Relaxed structures from a DFT study of these cases:
- tetrakis(dimethylamido)hafnium adsorbed on a full inhibitor layer of aniline (bound by aniline → C6H6N* + ½ H2; 3.7 per nm²) on bare Cu(110)
- the reaction Hf(NMe2)4 → C8H23HfN4* + H* (by C-H scission; Hf(NMe2)4 = tetrakis(dimethylamido)hafnium) at a full inhibitor layer of aniline (bound by aniline → C6H6N* + ½ H2; 3.7 per nm²) on bare Cu(110)
- the reaction [C6H5N]H* + Hf(NMe2)4 → [C6H5N]Hf(NMe2)3* + HNMe2 (Hf(NMe2)4 = tetrakis(dimethylamido)hafnium) at a full inhibitor layer of aniline (bound by aniline → C6H6N* + ½ H2; 3.7 per nm²) on bare Cu(110)
- the reaction Hf(NMe2)4 → Hf(NMe2)3* + NMe2* (Hf(NMe2)4 = tetrakis(dimethylamido)hafnium) at a full inhibitor layer of aniline (bound by aniline → C6H6N* + ½ H2; 3.7 per nm²) on bare Cu(110)
- tetrakis(dimethylamido)hafnium adsorbed on a full inhibitor layer of aniline (bound by aniline → C6H6N* + ½ H2; 3.7 per nm²), less one molecule per cell, on bare Cu(110)
- the reaction Hf(NMe2)4 → C8H23HfN4* + H* (by C-H scission; Hf(NMe2)4 = tetrakis(dimethylamido)hafnium) at a full inhibitor layer of aniline (bound by aniline → C6H6N* + ½ H2; 3.7 per nm²), less one molecule per cell, on bare Cu(110)
- the reaction Hf(NMe2)4 → Hf(NMe2)3* + NMe2* (Hf(NMe2)4 = tetrakis(dimethylamido)hafnium) at a full inhibitor layer of aniline (bound by aniline → C6H6N* + ½ H2; 3.7 per nm²), less one molecule per cell, on bare Cu(110)
- the reaction [C6H5N]H* + Hf(NMe2)4 → [C6H5N]Hf(NMe2)3* + HNMe2 (Hf(NMe2)4 = tetrakis(dimethylamido)hafnium) at a full inhibitor layer of aniline (bound by aniline → C6H6N* + ½ H2; 3.7 per nm²), less one molecule per cell, on bare Cu(110)

They can include metastable forms and reference structures, such as a clean host or a free molecule. Learned potentials proposed many of the starting structures, and made any amorphous part.

A slab (C32Cu72H48HfN8), relaxed in r2SCAN+rVV10 with the first 24 atoms held:
161
Lattice="10.07 0 0 0 10.6809 0 0 0 30" pbc="T T F"
Cu 1.259 1.78 6
Cu 3.776 1.78 6
Cu 6.294 1.78 6
Cu 8.811 1.78 6
Cu 1.259 5.34 6
Cu 3.776 5.34 6
Cu 6.294 5.34 6
Cu 8.811 5.34 6
Cu 1.259 8.901 6
Cu 3.776 8.901 6
Cu 6.294 8.901 6
Cu 8.811 8.901 6
Cu 0 0 7.259
Cu 2.518 0 7.259
Cu 5.035 0 7.259
Cu 7.552 0 7.259
Cu 0 3.56 7.259
Cu 2.518 3.56 7.259
Cu 5.035 3.56 7.259
Cu 7.552 3.56 7.259
Cu 0 7.121 7.259
Cu 2.518 7.121 7.259
Cu 5.035 7.121 7.259
Cu 7.552 7.121 7.259
Cu 1.257 1.787 8.478
Cu 3.773 1.79 8.481
Cu 6.298 1.792 8.481
Cu 8.813 1.786 8.487
Cu 1.257 5.344 8.486
Cu 3.776 5.341 8.487
Cu 6.295 5.34 8.492
Cu 8.812 5.346 8.494
Cu 1.259 8.896 8.495
Cu 3.773 8.893 8.489
Cu 6.297 8.889 8.487
Cu 8.812 8.895 8.477
Cu 5.035 0.007 9.712
Cu 2.517 0.009 9.764
Cu 2.512 3.57 9.766
Cu 5.042 3.564 9.777
Cu 7.557 3.577 9.785
Cu 10.067 3.58 9.778
Cu 0.007 7.113 9.787
Cu 2.522 7.117 9.789
Cu 5.027 7.117 9.776
Cu 7.551 7.104 9.788
Cu 7.552 10.674 9.756
Cu 10.067 10.674 9.767
Cu 8.814 8.864 10.944
Cu 1.243 1.759 10.954
Cu 3.772 1.816 10.995
Cu 6.309 1.762 10.978
Cu 8.802 1.808 10.999
Cu 3.786 5.296 11.012
Cu 1.262 5.372 11.016
Cu 6.291 5.364 11.014
Cu 1.278 8.913 11.032
Cu 3.763 8.94 10.991
Cu 6.278 8.891 11.002
Cu 8.813 5.328 11.067
Cu 5.035 0.015 12.1
Cu 0.004 0.033 12.229
Cu 2.511 0.065 12.238
Cu 0.002 3.512 12.244
Cu 2.502 3.589 12.226
Cu 0.04 7.12 12.249
Cu 5.013 7.102 12.235
Cu 7.547 10.671 12.207
Cu 5.046 3.505 12.262
Cu 7.546 3.541 12.274
Cu 2.562 7.11 12.262
Cu 7.513 7.134 12.261
N 8.826 10.173 13.644
H 3.301 1.64 13.827
N 1.302 3.361 13.771
N 6.271 3.7 13.803
N 3.803 7.481 13.781
H 6.233 1.042 13.937
H 3.891 8.483 13.922
H 6.221 4.679 14.067
C 8.823 8.834 14.066
H 3.292 4.927 14.182
C 10.03 8.109 14.216
H 0.894 8.656 14.151
H 1.029 4.151 14.348
C 7.612 8.146 14.302
H 6.681 8.704 14.252
H 8.745 0.132 14.431
C 2.425 1.292 14.376
C 1.342 2.188 14.531
C 10.019 6.761 14.62
C 7.612 6.807 14.724
H 0.899 6.27 14.813
C 6.409 1.524 14.902
C 8.809 6.108 14.877
C 6.426 2.925 14.952
H 6.662 6.36 14.994
C 3.874 6.818 15.009
H 3.364 10.161 15.026
C 2.481 0.106 15.108
C 3.563 5.452 15.093
H 8.796 5.074 15.202
C 0.351 1.861 15.466
H 9.578 2.532 15.608
C 6.63 0.758 16.036
H 6.626 10.355 15.96
C 1.465 10.452 15.992
C 0.415 0.67 16.181
C 6.622 3.522 16.211
C 4.256 7.477 16.19
H 4.52 8.532 16.158
H 3.353 3.723 16.331
H 6.59 4.603 16.3
C 3.596 4.781 16.305
H 1.506 9.533 16.562
H 9.695 0.441 16.89
H 8.949 8.623 17.058
H 4.046 0.873 17.349
C 6.849 1.363 17.27
C 6.823 2.752 17.346
H 1.136 7.476 17.304
C 4.301 6.793 17.399
C 3.961 5.447 17.474
H 2.575 1.715 17.819
H 7 0.765 18.16
C 3.462 1.214 18.216
C 8.973 8.736 18.156
H 6.95 3.247 18.302
H 4.601 7.327 18.295
H 3.995 4.92 18.419
C 1.042 7.686 18.382
H 8.378 9.616 18.414
H 0.973 2.768 18.529
H 9.292 2.971 18.536
H 8.47 7.851 18.576
H 4.076 1.967 18.737
N 0.252 8.87 18.655
H 4.857 9.68 18.721
H 0.604 6.789 18.847
H 2.058 7.796 18.775
N 3.1 0.117 19.09
C 0.085 2.702 19.161
C 4.274 10.098 19.558
Hf 1.157 10.421 19.629
N 10.012 1.379 19.73
H 0.178 3.47 19.944
H 4.954 0.086 20.112
H 7.931 1.55 20.108
H 3.997 9.278 20.225
C 8.873 1.313 20.627
H 8.77 0.31 21.056
H 0.294 7.83 21.302
H 8.97 2.021 21.464
N 1.324 9.638 21.492
H 2.39 0.695 22.015
C 0.808 8.418 22.065
H 1.611 7.798 22.492
C 2.015 10.453 22.472
H 0.093 8.618 22.879
H 2.882 9.928 22.902
H 1.358 0.059 23.306

A slab (C32Cu72H48HfN8), relaxed in r2SCAN+rVV10 with the first 24 atoms held:
161
Lattice="10.07 0 0 0 10.6809 0 0 0 30" pbc="T T F"
Cu 1.259 1.78 6
Cu 3.776 1.78 6
Cu 6.294 1.78 6
Cu 8.811 1.78 6
Cu 1.259 5.34 6
Cu 3.776 5.34 6
Cu 6.294 5.34 6
Cu 8.811 5.34 6
Cu 1.259 8.901 6
Cu 3.776 8.901 6
Cu 6.294 8.901 6
Cu 8.811 8.901 6
Cu 0 0 7.259
Cu 2.518 0 7.259
Cu 5.035 0 7.259
Cu 7.552 0 7.259
Cu 0 3.56 7.259
Cu 2.518 3.56 7.259
Cu 5.035 3.56 7.259
Cu 7.552 3.56 7.259
Cu 0 7.121 7.259
Cu 2.518 7.121 7.259
Cu 5.035 7.121 7.259
Cu 7.552 7.121 7.259
Cu 1.256 1.787 8.476
Cu 3.773 1.789 8.481
Cu 6.298 1.791 8.482
Cu 8.812 1.786 8.487
Cu 1.256 5.347 8.487
Cu 3.776 5.342 8.487
Cu 6.294 5.341 8.492
Cu 8.811 5.347 8.494
Cu 1.258 8.894 8.495
Cu 3.773 8.892 8.491
Cu 6.296 8.888 8.488
Cu 8.811 8.894 8.479
Cu 5.035 0.006 9.713
Cu 2.515 0.006 9.76
Cu 2.51 3.571 9.763
Cu 5.041 3.565 9.776
Cu 7.556 3.578 9.784
Cu 10.066 3.582 9.773
Cu 0.005 7.113 9.79
Cu 2.522 7.118 9.791
Cu 5.026 7.118 9.778
Cu 7.55 7.106 9.79
Cu 7.55 10.673 9.758
Cu 10.066 10.672 9.764
Cu 1.24 1.759 10.947
Cu 8.814 8.867 10.947
Cu 3.771 1.814 10.992
Cu 6.306 1.761 10.977
Cu 8.801 1.806 10.994
Cu 3.782 5.294 11.012
Cu 1.261 5.374 11.018
Cu 6.292 5.362 11.013
Cu 1.277 8.912 11.032
Cu 3.763 8.94 10.994
Cu 6.277 8.895 11.007
Cu 8.81 5.33 11.066
Cu 5.029 0.02 12.109
Cu 0.002 0.034 12.229
Cu 7.544 0.002 12.217
Cu 2.504 0.069 12.233
Cu 10.065 3.517 12.234
Cu 2.5 3.573 12.221
Cu 5.013 7.095 12.233
Cu 5.043 3.503 12.261
Cu 7.545 3.529 12.274
Cu 0.04 7.123 12.258
Cu 2.564 7.113 12.263
Cu 7.514 7.138 12.261
N 8.821 10.184 13.648
H 3.215 1.549 13.849
N 1.289 3.362 13.754
N 6.272 3.704 13.796
N 3.813 7.465 13.784
H 3.913 8.465 13.937
H 6.222 1.046 13.959
H 6.232 4.687 14.048
C 8.819 8.843 14.069
H 3.263 4.912 14.154
C 10.024 8.117 14.233
H 0.89 8.66 14.172
H 6.678 8.721 14.236
H 1.039 4.168 14.319
C 7.605 8.158 14.291
H 8.808 0.143 14.44
C 2.325 1.257 14.411
C 1.281 2.201 14.535
C 10.005 6.77 14.641
C 7.597 6.818 14.71
H 0.882 6.277 14.846
C 6.347 1.539 14.926
C 8.792 6.118 14.88
C 6.376 2.94 14.96
H 6.643 6.373 14.97
C 3.853 6.789 15.005
C 3.516 5.429 15.075
H 3.18 10.103 15.123
C 2.334 0.099 15.191
H 8.773 5.083 15.202
C 0.271 1.945 15.473
H 9.526 2.656 15.585
H 6.477 10.383 16.018
C 6.489 0.787 16.081
C 1.308 10.527 16.09
C 0.291 0.787 16.239
C 6.525 3.552 16.216
C 4.222 7.433 16.199
H 4.518 8.479 16.172
H 3.23 3.7 16.299
H 6.506 4.634 16.287
C 3.498 4.753 16.285
H 1.306 9.632 16.699
H 9.57 0.62 16.963
H 9.05 8.615 16.982
C 6.648 1.407 17.318
C 6.653 2.797 17.372
C 4.213 6.746 17.408
C 3.837 5.408 17.467
H 3.979 0.161 17.619
H 1.144 7.465 17.727
C 8.868 8.798 18.054
H 3.241 9.302 18.089
H 8.268 9.707 18.141
H 6.748 0.82 18.223
H 6.75 3.305 18.325
H 4.502 7.267 18.314
H 9.288 2.95 18.448
H 3.828 4.879 18.412
H 8.264 7.953 18.422
H 0.923 2.494 18.517
C 3.69 10.218 18.478
C 0.824 7.721 18.75
N 0.029 8.935 18.794
H 3.6 2.148 19.049
H 4.619 9.941 19.005
C 0.025 2.631 19.125
H 0.272 6.856 19.148
N 2.768 0.224 19.348
H 1.735 7.826 19.355
N 9.753 1.407 19.822
H 0.212 3.459 19.826
C 3.331 1.456 19.862
Hf 0.867 10.429 19.895
H 7.711 1.883 20.116
H 4.242 1.276 20.453
H 2.615 1.974 20.512
C 8.604 1.583 20.685
H 8.365 0.653 21.209
H 8.778 2.357 21.447
H 9.158 8.664 21.597
N 0.871 9.749 21.82
C 9.89 8.919 22.368
H 2.673 10.671 22.38
H 0.218 7.975 22.772
C 1.88 10.055 22.811
H 2.349 9.142 23.209
H 9.356 9.422 23.188
H 1.458 10.602 23.669

A slab (C24Cu72H24N4), relaxed in r2SCAN+rVV10 with the first 24 atoms held:
124
Lattice="10.07 0 0 0 10.6809 0 0 0 25" pbc="T T F"
Cu 1.259 1.78 6
Cu 3.776 1.78 6
Cu 6.294 1.78 6
Cu 8.811 1.78 6
Cu 1.259 5.34 6
Cu 3.776 5.34 6
Cu 6.294 5.34 6
Cu 8.811 5.34 6
Cu 1.259 8.901 6
Cu 3.776 8.901 6
Cu 6.294 8.901 6
Cu 8.811 8.901 6
Cu 0 0 7.259
Cu 2.518 0 7.259
Cu 5.035 0 7.259
Cu 7.552 0 7.259
Cu 0 3.56 7.259
Cu 2.518 3.56 7.259
Cu 5.035 3.56 7.259
Cu 7.552 3.56 7.259
Cu 0 7.121 7.259
Cu 2.518 7.121 7.259
Cu 5.035 7.121 7.259
Cu 7.552 7.121 7.259
Cu 1.255 1.791 8.476
Cu 3.774 1.793 8.481
Cu 6.299 1.793 8.481
Cu 8.812 1.785 8.486
Cu 1.256 5.345 8.49
Cu 3.775 5.341 8.489
Cu 6.295 5.34 8.492
Cu 8.81 5.348 8.495
Cu 1.257 8.89 8.495
Cu 3.774 8.89 8.487
Cu 6.296 8.888 8.49
Cu 8.811 8.893 8.482
Cu 2.515 0.008 9.74
Cu 5.036 0.009 9.711
Cu 2.509 3.573 9.772
Cu 5.037 3.568 9.776
Cu 7.556 3.58 9.788
Cu 10.064 3.585 9.776
Cu 0.003 7.109 9.797
Cu 2.523 7.114 9.79
Cu 5.026 7.114 9.78
Cu 7.547 7.106 9.795
Cu 7.551 10.674 9.762
Cu 10.067 10.67 9.762
Cu 1.24 1.76 10.948
Cu 3.769 1.819 10.996
Cu 6.302 1.765 10.969
Cu 8.804 1.807 10.989
Cu 3.774 5.29 11.025
Cu 1.263 5.372 11.03
Cu 6.285 5.359 11.016
Cu 1.273 8.909 11.025
Cu 3.767 8.941 10.982
Cu 6.28 8.901 11.011
Cu 8.81 8.867 10.957
Cu 8.807 5.331 11.072
Cu 5.025 0.028 12.106
Cu 0.009 0.034 12.227
Cu 7.543 0.027 12.223
Cu 2.51 0.055 12.182
Cu 2.493 3.547 12.245
Cu 10.062 3.514 12.239
Cu 5.007 7.103 12.234
Cu 5.041 3.504 12.265
Cu 7.544 3.516 12.278
Cu 0.041 7.131 12.269
Cu 2.56 7.132 12.259
Cu 7.505 7.127 12.266
N 8.815 10.244 13.663
N 1.266 3.388 13.772
N 6.275 3.673 13.806
N 3.811 7.514 13.775
H 5.986 1.033 13.916
H 3.048 1.424 13.947
H 3.887 8.518 13.923
H 6.263 4.649 14.08
H 3.429 4.926 14.12
C 8.809 8.905 14.088
H 0.879 8.716 14.232
H 6.667 8.782 14.213
H 1.071 4.233 14.3
C 7.591 8.216 14.269
C 10.009 8.176 14.262
H 8.854 0.218 14.443
C 2.162 1.259 14.564
C 1.184 2.27 14.614
C 9.984 6.809 14.598
C 7.57 6.855 14.617
C 8.764 6.145 14.77
H 0.856 6.308 14.806
H 6.613 6.4 14.849
C 6.152 1.49 14.895
C 6.318 2.88 14.956
H 8.74 5.093 15.028
C 3.809 6.845 15.001
C 3.573 5.464 15.054
C 2.09 0.155 15.411
H 2.878 10.092 15.377
C 0.145 2.13 15.547
H 9.439 2.889 15.595
C 6.204 0.706 16.036
H 6.078 10.312 15.953
C 6.534 3.45 16.223
C 4.026 7.52 16.214
H 4.236 8.586 16.203
C 1.046 0.023 16.319
H 3.337 3.721 16.267
H 6.635 4.528 16.31
C 3.52 4.791 16.264
C 0.08 1.025 16.385
H 0.989 9.84 16.971
H 9.325 0.947 17.084
C 6.418 1.283 17.285
C 6.583 2.663 17.364
C 3.976 6.839 17.423
C 3.711 5.474 17.463
H 6.448 0.668 18.176
H 6.744 3.138 18.325
H 4.14 7.39 18.343
H 3.668 4.946 18.407

A slab (C32Cu72H48HfN8), relaxed in r2SCAN+rVV10 with the first 24 atoms held:
161
Lattice="10.07 0 0 0 10.6809 0 0 0 30" pbc="T T F"
Cu 1.259 1.78 6
Cu 3.776 1.78 6
Cu 6.294 1.78 6
Cu 8.811 1.78 6
Cu 1.259 5.34 6
Cu 3.776 5.34 6
Cu 6.294 5.34 6
Cu 8.811 5.34 6
Cu 1.259 8.901 6
Cu 3.776 8.901 6
Cu 6.294 8.901 6
Cu 8.811 8.901 6
Cu 0 0 7.259
Cu 2.518 0 7.259
Cu 5.035 0 7.259
Cu 7.552 0 7.259
Cu 0 3.56 7.259
Cu 2.518 3.56 7.259
Cu 5.035 3.56 7.259
Cu 7.552 3.56 7.259
Cu 0 7.121 7.259
Cu 2.518 7.121 7.259
Cu 5.035 7.121 7.259
Cu 7.552 7.121 7.259
Cu 1.26 1.781 8.487
Cu 3.776 1.783 8.486
Cu 6.297 1.785 8.477
Cu 8.807 1.786 8.477
Cu 1.256 5.337 8.477
Cu 3.779 5.333 8.493
Cu 6.293 5.345 8.486
Cu 8.814 5.348 8.496
Cu 1.263 8.902 8.487
Cu 3.775 8.904 8.487
Cu 6.29 8.895 8.49
Cu 8.811 8.895 8.466
Cu 0.002 10.678 9.731
Cu 2.528 0.012 9.806
Cu 5.04 0.014 9.766
Cu 2.499 3.557 9.777
Cu 5.054 3.562 9.77
Cu 7.554 3.589 9.772
Cu 10.065 3.562 9.771
Cu 0.009 7.122 9.779
Cu 2.522 7.104 9.751
Cu 5.02 7.117 9.793
Cu 7.541 7.119 9.777
Cu 7.553 10.672 9.756
Cu 8.809 8.868 10.93
Cu 1.279 1.734 11.007
Cu 3.776 1.833 10.994
Cu 6.316 1.764 10.972
Cu 8.819 1.816 10.98
Cu 1.234 5.347 10.977
Cu 3.769 5.26 11.026
Cu 6.266 5.39 11.013
Cu 1.305 8.914 11.01
Cu 3.785 8.919 10.971
Cu 6.265 8.922 11.027
Cu 8.799 5.364 11.052
Cu 0.043 10.664 12.136
Cu 7.587 0.045 12.197
Cu 5.07 0.074 12.231
Cu 5.084 3.521 12.24
Cu 10.048 3.531 12.221
Cu 7.532 3.572 12.211
Cu 2.488 7.043 12.163
Cu 0.022 7.156 12.244
Cu 7.478 7.158 12.245
Cu 2.448 3.544 12.273
Cu 4.927 7.113 12.279
Cu 2.624 10.65 12.365
N 8.843 10.294 13.656
H 3.404 2.289 13.813
N 1.11 3.736 13.832
N 3.556 7.357 13.788
N 4.023 0.259 13.893
N 6.467 3.892 13.878
H 3.353 8.342 13.927
H 1.103 1.102 14.015
H 6.237 4.869 14.015
H 7.245 1.433 14.08
H 1.139 4.724 14.058
H 6.725 8.855 14.11
C 8.861 8.973 14.082
H 4.018 4.79 14.183
C 7.637 8.276 14.19
H 9.261 0.257 14.321
C 10.051 8.251 14.314
H 0.93 8.777 14.264
C 3.911 1.586 14.485
C 7.602 6.924 14.561
H 4.894 1.998 14.724
C 10.005 6.897 14.68
H 4.794 9.103 14.658
C 8.79 6.224 14.804
H 6.633 6.483 14.765
H 0.869 6.408 14.931
C 0.943 1.598 14.973
C 7.241 1.955 15.032
C 0.931 3.003 14.99
C 6.804 3.304 15.041
C 3.452 6.69 14.998
C 4.559 10.116 14.973
H 8.772 5.177 15.08
C 3.765 5.324 15.095
H 3.335 1.545 15.419
H 5.491 10.557 15.365
H 3.858 10.072 15.823
H 8.101 0.336 16.088
C 0.869 0.855 16.139
H 2.708 8.372 16.126
H 0.917 10.45 16.077
C 7.699 1.341 16.161
C 0.776 3.622 16.248
C 3.022 7.335 16.177
H 3.964 3.607 16.332
C 6.777 3.973 16.305
H 0.77 4.704 16.312
C 3.72 4.661 16.308
H 6.426 4.996 16.355
H 6.42 7.793 16.725
H 8.735 8.469 16.921
C 0.76 1.484 17.376
C 7.656 1.999 17.425
C 0.705 2.875 17.411
C 7.208 3.349 17.444
C 2.984 6.661 17.391
C 3.36 5.325 17.479
C 6.23 8.194 17.727
H 5.191 8.533 17.733
H 3.289 2.076 17.794
C 8.533 8.89 17.916
N 7.143 9.282 18.038
H 9.196 9.751 18.042
H 2.655 10.171 17.992
H 8.411 1.724 18.168
H 0.731 0.91 18.296
H 2.646 7.189 18.277
H 0.617 3.393 18.362
H 7.23 3.899 18.38
H 3.318 4.799 18.425
H 6.316 7.367 18.447
H 4.816 2.553 18.539
Hf 6.373 0.378 18.564
C 3.951 1.877 18.642
N 4.386 0.491 18.685
H 8.813 8.13 18.66
C 3.311 10.226 18.87
H 3.708 9.228 19.063
H 3.418 2.163 19.561
H 2.689 10.51 19.731
H 8.948 0.155 20.011
N 7.005 0.866 20.42
C 8.372 0.609 20.824
H 8.887 1.535 21.119
H 5.204 1.621 21.185
C 6.226 1.419 21.508
H 8.418 10.598 21.678
H 6.661 2.359 21.874
H 6.18 0.728 22.362

A slab (C32Cu72H48HfN8), relaxed in r2SCAN+rVV10 with the first 24 atoms held:
161
Lattice="10.07 0 0 0 10.6809 0 0 0 30" pbc="T T F"
Cu 1.259 1.78 6
Cu 3.776 1.78 6
Cu 6.294 1.78 6
Cu 8.811 1.78 6
Cu 1.259 5.34 6
Cu 3.776 5.34 6
Cu 6.294 5.34 6
Cu 8.811 5.34 6
Cu 1.259 8.901 6
Cu 3.776 8.901 6
Cu 6.294 8.901 6
Cu 8.811 8.901 6
Cu 0 0 7.259
Cu 2.518 0 7.259
Cu 5.035 0 7.259
Cu 7.552 0 7.259
Cu 0 3.56 7.259
Cu 2.518 3.56 7.259
Cu 5.035 3.56 7.259
Cu 7.552 3.56 7.259
Cu 0 7.121 7.259
Cu 2.518 7.121 7.259
Cu 5.035 7.121 7.259
Cu 7.552 7.121 7.259
Cu 1.26 1.783 8.488
Cu 3.776 1.785 8.486
Cu 6.297 1.786 8.476
Cu 8.808 1.788 8.479
Cu 1.255 5.337 8.48
Cu 3.778 5.333 8.494
Cu 6.293 5.346 8.486
Cu 8.814 5.347 8.497
Cu 1.263 8.901 8.487
Cu 3.775 8.902 8.487
Cu 6.29 8.893 8.49
Cu 8.81 8.895 8.466
Cu 0.002 10.679 9.729
Cu 2.528 0.012 9.805
Cu 5.04 0.014 9.757
Cu 2.496 3.561 9.779
Cu 5.052 3.565 9.77
Cu 7.554 3.592 9.773
Cu 10.066 3.564 9.777
Cu 0.008 7.121 9.777
Cu 2.521 7.102 9.756
Cu 5.021 7.114 9.794
Cu 7.542 7.116 9.778
Cu 7.553 10.673 9.756
Cu 8.807 8.869 10.928
Cu 1.275 1.734 11.008
Cu 3.77 1.839 10.99
Cu 6.317 1.768 10.967
Cu 8.819 1.817 10.982
Cu 3.767 5.26 11.031
Cu 1.232 5.35 10.988
Cu 6.267 5.389 11.016
Cu 1.306 8.913 11.009
Cu 3.785 8.915 10.97
Cu 6.267 8.92 11.026
Cu 8.8 5.361 11.058
Cu 0.037 10.658 12.132
Cu 7.583 0.049 12.201
Cu 5.066 0.08 12.205
Cu 5.083 3.518 12.24
Cu 10.046 3.528 12.235
Cu 7.531 3.567 12.217
Cu 2.49 7.046 12.176
Cu 0.022 7.165 12.239
Cu 7.488 7.155 12.248
Cu 2.439 3.547 12.276
Cu 4.931 7.112 12.278
Cu 2.619 10.644 12.359
N 8.836 10.284 13.659
H 3.366 2.289 13.817
N 3.567 7.348 13.799
N 4.018 0.27 13.863
N 1.095 3.722 13.855
N 6.456 3.892 13.879
H 3.373 8.334 13.945
H 1.065 1.089 13.989
H 6.23 4.873 14.002
H 7.222 1.42 14.147
H 1.128 4.707 14.094
H 6.732 8.826 14.086
C 8.866 8.964 14.085
H 3.979 4.765 14.18
C 7.647 8.256 14.185
H 9.268 0.245 14.318
C 10.059 8.253 14.338
H 0.936 8.782 14.281
C 3.916 1.594 14.462
C 7.618 6.916 14.593
H 4.842 9.122 14.585
H 4.902 2.022 14.652
C 10.018 6.909 14.741
H 6.648 6.478 14.801
C 8.807 6.232 14.87
C 4.618 10.134 14.913
C 0.961 1.566 14.965
C 0.965 2.971 15.008
H 0.884 6.427 14.998
C 3.502 6.684 15.012
C 7.255 1.982 15.077
C 6.816 3.332 15.051
C 3.779 5.309 15.1
H 8.795 5.193 15.171
H 5.561 10.588 15.253
H 3.388 1.543 15.423
H 3.963 10.084 15.796
H 0.981 10.395 16.032
C 0.948 0.798 16.117
H 8.199 0.424 16.162
C 7.781 1.426 16.207
C 3.15 7.345 16.208
H 2.865 8.39 16.166
C 0.888 3.565 16.286
H 3.989 3.591 16.336
C 6.817 4.041 16.292
C 3.772 4.652 16.317
H 6.438 5.054 16.321
H 0.89 4.646 16.371
H 8.003 8.603 16.884
H 6.414 9.367 16.99
C 0.928 1.402 17.373
C 7.818 2.146 17.435
C 0.891 2.794 17.436
C 7.333 3.482 17.428
C 3.15 6.677 17.425
C 3.483 5.329 17.5
C 7.171 8.816 17.567
H 3.111 10.246 17.802
H 3.517 2.042 17.882
H 6.714 7.859 17.859
H 8.651 1.918 18.11
H 0.947 0.802 18.277
H 7.396 4.076 18.335
H 2.871 7.218 18.324
H 0.873 3.295 18.4
H 3.47 4.806 18.45
H 4.281 9.177 18.597
N 7.612 9.581 18.728
C 3.762 10.134 18.677
N 4.715 0.534 18.768
C 4.104 1.853 18.785
H 4.874 2.639 18.84
Hf 6.7 0.677 18.876
H 9.516 8.687 18.866
C 8.627 8.883 19.482
H 3.115 10.103 19.567
H 3.439 1.984 19.653
H 8.258 7.912 19.84
H 9.184 1.206 20.187
H 8.931 9.468 20.352
N 7.147 1.509 20.65
C 8.555 1.627 20.981
H 8.854 2.677 21.113
H 5.247 1.941 21.415
C 6.297 2.04 21.692
H 8.802 1.089 21.907
H 6.505 3.104 21.875
H 6.448 1.508 22.641
